First-principles data

formula & symmetry & system & method & remark & highest-frequency Γ mode without LO–TO splitting [cm⁻¹] \\
\hline
ordered Sn$_{0.5}$Si$_{0.5}$O$_2$ & Cmmm & biaxial ε$_∥$ = -1%, (010) plane & DFT-PBEsol & without LO-TO splitting & 850 \\
WPt & P4/mmm & -4.5% axial strain along [110] at fixed cross-section & DFT-PBE & without LO-TO splitting & 181 \\